First-principles data

Calculations on cubic MgInGa4O8 (No. 216) with DFT-PBEsol yield a highest Gamma-point phonon wavenumber of the calculated cell of 631.0 cm^-1, an E_mix (ref. MgGa5O8 and MgIn5O8, both F-43m) of -3.278 meV/atom, a polycrystalline Poisson's ratio ν (Hill average) of 0.343, a longitudinal sound velocity vl (polycrystalline) of 6.528 km s⁻¹, an aggregate shear-wave velocity VS of 3.195 km s⁻¹ and an elastic Debye temperature θD of 477.4 K.

Calculations on hexagonal strontium monoxide (No. 194) (on the lattice of BaO) with DD-PBE0 yield a computed smallest valence-to-conduction band gap at the same k-point of 4.338 eV. Experimentally, unstrained SrO (NaCl structure, Fm-3m) has a smallest direct gap of 5.79 eV (2 K, at X).